Bi4Si3O12 (space group I-43d), Zn substituting for Si, 1 in 6; r2SCAN; a: 10.34 angstrom; average nearest-neighbor distance at the 4-coordinate dopant site: 1.913 angstrom; change in cell volume per atom: 0.840 %
HfZr3Nb (space group P-1, no. 2); r2SCAN; a: 3.119 angstrom; lattice parameter b: 7.699 angstrom; unit-cell edge length c: 9.916 angstrom; volumetric mass density: 8.224 g/cm^3; average nearest-neighbour interatomic distance: 2.911 angstrom; shortest interatomic distance: 2.686 angstrom
InB2P2As (space group P3m1, no. 156), arsenic-site selenium (Se_As), on 1 of 4 sublattice sites; r2SCAN; a: 3.562 angstrom; unit-cell edge length c: 9.105 angstrom; average nearest-neighbor distance at the 4-coordinate dopant site: 2.257 angstrom; change in cell volume per atom: 0.839 %
Cr3Pd (space group Pm-3n); PBEsol; a: 4.597 angstrom; volumetric mass density: 8.968 g/cm^3; average nearest-neighbour interatomic distance: 2.367 angstrom; average bond length from Cr to its 14 closest atoms: 2.671 angstrom
B2 TiCo (space group Pm-3m, no. 221), cobalt-site silicon (Si_Co), on 1 of 16 sublattice sites; r2SCAN; a: 2.994 angstrom; average nearest-neighbor distance at the 8-coordinate dopant site: 2.639 angstrom; change in cell volume per atom: 0.609 %
orthorhombic Cu2ZnGeS4, germanium-site indium (In_Ge), on 1 of 4 sublattice sites; r2SCAN; a: 7.447 angstrom; lattice parameter b: 6.525 angstrom; unit-cell edge length c: 6.211 angstrom; average nearest-neighbor distance at the 4-coordinate dopant site: 2.451 angstrom; change in cell volume per atom: 1.809 %
FePt2Ni (space group P4/mmm), Co substituting for Fe, 12.5% Co; PBEsol; a: 3.811 angstrom; unit-cell edge length c: 3.624 angstrom; average nearest-neighbor distance at the 12-coordinate dopant site: 2.648 angstrom; change in cell volume per atom: -0.321 %
In3AlAs4 (space group P-4m2, no. 115), indium-site zinc (Zn_In) (site 1 of 2), on 1 of 12 sublattice sites; r2SCAN; a: 4.201 angstrom; unit-cell edge length c: 12.02 angstrom; average nearest-neighbor distance at the 4-coordinate dopant site: 2.466 angstrom; change in cell volume per atom: -1.570 %
Sn4GeSi3 (space group Amm2, no. 38); r2SCAN; a: 4.279 angstrom; lattice parameter b: 8.497 angstrom; unit-cell edge length c: 12.10 angstrom
L21 FeCo2Ga, iron-site copper (Cu_Fe), on 1 of 8 sublattice sites; PBEsol; a: 5.632 angstrom; average nearest-neighbor distance at the 8-coordinate dopant site: 2.468 angstrom; change in cell volume per atom: -0.263 %
K2TiRuO6 (space group Fm-3m); r2SCAN; a: 7.753 angstrom
Pd5Ni (space group C2/m, no. 12); r2SCAN; a: 4.744 angstrom; lattice parameter b: 8.216 angstrom; unit-cell edge length c: 4.710 angstrom; volumetric mass density: 11.33 g/cm^3; average nearest-neighbour interatomic distance: 2.707 angstrom; average bond length from Ni to its 12 closest atoms: 2.728 angstrom